Simulation summary

mBEEF predicts that ordered Ba2MgSb1.5As0.5 (Cm, No. 8) has a calculated smallest valence-to-conduction band gap at the same k-point of 1.325 eV.